DFT results

With VASP (PBEsol with hybrid band edges), we obtain for B-doped 4H-SiC (10^17.9 cm⁻³) grown at 1800 °C with an anion share of 0.9 a log10 of the free hole concentration p in cm⁻³ of 15.79, a log10 of the compensating charge density in e/cm³ of 14.03, a common logarithm of the solubility per cubic centimeter of 18.95 and a supersaturation of the dopant of -0.728 eV.